Calculated properties

Calculations on the reaction SiH2I2* → SiH2I* + I* on Si-terminated NbSi2(10-12) with rev-vdW-DF2 (remark: it probably has a faster way to split) yield a transition-state I–Si bond length for the bond being broken of 3.02 angstrom, an abs(ν_imag) at the TS, rigid slab of 33 1/cm, a net adsorbate charge at the transition state from Bader analysis of -0.62 e and a change in forward activation energy on including zero-point energy of -0.02 eV.